{"formula": "trigonal SrCaAg2AsP", "sg": "P3m1", "case": "1/1 SL", "xc": "PET-OMAD-S (machine-learned potential)", "θD from the mean sound velocity [K]": 288.7}
{"formula": "Ti4SnSb", "sg": "P-6m2", "case": "1 + 1 superlattice", "xc": "SevenNet-0 (machine-learned potential)", "θD from the mean sound velocity [K]": 232.5}
{"formula": "monoclinic ScGaNb2O8", "sg": "P2", "case": "1/1 SL", "xc": "MACE-MPA-0 (machine-learned potential)", "θD from the mean sound velocity [K]": 502.5}
{"formula": "Y2Pt2NiPdIn2", "sg": "P3m1", "case": "1 + 1 superlattice", "xc": "MACE-MPA-0 (machine-learned potential)", "θD from the mean sound velocity [K]": 237.2}
{"formula": "orthorhombic Ba2Cu2AsSb", "sg": "Pmma", "xc": "PET-OMat-S (machine-learned potential)", "θD from the mean sound velocity [K]": 247.2}
{"formula": "triclinic Zn2SiGeP2Sb2", "sg": "P1", "case": "1/1 SL", "xc": "MACE-MPA-0 (machine-learned potential)", "θD from the mean sound velocity [K]": 282.9}
{"formula": "monoclinic HfZrAl3", "sg": "Cc", "case": "2/2 SL", "xc": "MACE-MPA-0 (machine-learned potential)", "θD from the mean sound velocity [K]": 406.0}
{"formula": "orthorhombic Ru6Al5Ge", "sg": "Cmmm", "xc": "MACE-MPA-0 (machine-learned potential)", "θD from the mean sound velocity [K]": 536.4}